Compound & Space group & Theory & Result \\
\hline
Hg$_{3}$PuO$_{2}$F$_{6}$ & Cmmm, No. 65 & r2SCAN+rVV10 & formation energy per atom -2.21 eV atom⁻¹ \\
TaNiAl & Imma & r²SCAN & bare Drude plasma energy 3.28 eV; lowest of the three principal unscreened plasma energies 3.11 eV; lowest plasmon frequency 20.03 eV; −ε′/ε″ (633 nm) 0.10; solar absorptance of an opaque sample 42 %; VLT (10 nm film) 24 % \\